First-principles data

r²SCAN+U run on CeAsO4 (I41/amd) finished: average electron effective mass = 9.90 m0
r²SCAN+U run on MgMn₄Si₈O₂₂ (P1) finished: average electron effective mass = 11.00 m0
r²SCAN+rVV10 run on Tl₂PaU₂Se₆ (C2/m) finished: average electron effective mass = 1.90 m0
r²SCAN+rVV10 run on C16H20F12O4 (P-1) finished: average electron effective mass = 2.20 m0
r²SCAN+U run on Rb2NaTiF6 (Immm) finished: average electron effective mass = 26.00 m0
r²SCAN+U run on KIn2WF8 (C2/m) finished: average electron effective mass = 0.97 m0
r²SCAN+rVV10 run on CsLiSnSe₂ (C2/m) finished: average electron effective mass = 0.34 m0
r2SCAN run on InPaV₂O₈ (I4̄) finished: average electron effective mass = 20.00 m0
r²SCAN+U run on Ba₂Tb₂Mn₄O₁₁ (Ibam) finished: average electron effective mass = 1.50 m0
r²SCAN+rVV10 run on KTlB₂Cl₈ (R3̄) finished: average electron effective mass = 3.20 m0
r²SCAN+rVV10 run on C₁₂H₁₁ClN₄O₂Pd (C2/m) finished: average electron effective mass = 4.10 m0
r²SCAN+rVV10 run on Fr₂Cu₂TiTe₄ (C222) finished: average electron effective mass = 0.84 m0